DFT results

crystal & system & functional & remark & binding energy to the surface (negative if bound) [eV] \\
\hline
CoCp(CO)2 adsorbed on amorphous SiO2 with 4.1 OH per nm² & intact molecule, surface coverage 0.69 nm^-2 & HSE06-D3//r2SCAN+rVV10 & the same calculation in r2SCAN+rVV10 missed its lab check; one small patch, and a learned potential made the glass; the surface is metastable, as it has a lower form & -0.94 \\